Computed values

r2SCAN on HSE06 geometries gives the complex formed by a single vacancy and an interstitial H atom in diamond-cubic Ge (No. 227) (at the measured lattice, charge 0, spin 1/2, about Cs symmetry, nucleus: Ge with 4 Ge at 2.45 to 2.47 Å, 4.17 Å from the atom with the most spin, mean of 2 alike) (remark: probably depends on the cell's size; sensitive to the k-mesh; rough, as it's sensitive to the k-mesh; the isotropic part lacks core polarization) an isotropic hyperfine coupling A_iso of the ⁷³Ge nucleus of -7.48 MHz and an anisotropic ⁷³Ge hyperfine coupling constant b (A∥ = a + 2b) of -2.47 MHz.